gaseous RuOF3, name: trifluorooxoruthenium; ωB97X-D3(BJ); widest F–Ru–O angle: 122 °